DFT results

zinc-blende Si0.5Ge0.5(110) surface, 6.0 Å film with H-terminated surfaces / PBE / distance between the film's outermost nuclei other than H 3.901 Å / shortest distance between two atoms other than H 2.410 Å
ordered W0.5Mo0.5O3 (space group P4mm), vanadium dopant on a W site, sublattice concentration 1/4 / vdW-DF-C09 (remark: doubtful: it includes the strain energy of another functional's geometry) / substitution energy 1.23 eV